First-principles data

Q: What does LAK give for Ti_Ir⁰ in A15 Ti3Ir in Pm-3n (32-atom simulation cell, Ti-rich chemical potentials) (remark: doubtful: it includes the strain energy of another functional's geometry)?
A: The formation energy E_f is 1.28 eV.

Task: estimate the PBEsol+D3(BJ) result for Vac_Ga⁰ in orthorhombic ordered Ga0.25Al0.75P0.75As0.25 in Pmm2 (32-atom host supercell, chemical potentials taken from the elemental phases) (remark: doubtful: it includes the strain energy of another functional's geometry).
Answer: formation energy E_f 4.87 eV